First-principles data

alpha-AgF2 (Pbca), sheet, 1 layer by r2SCAN+D3(BJ) -> formation energy -1.1 eV/atom
B2 ScRu (No. 221), (110)-oriented surface, 13.6 Å thick by GGA-PBE -> vacuum work function 4.1 eV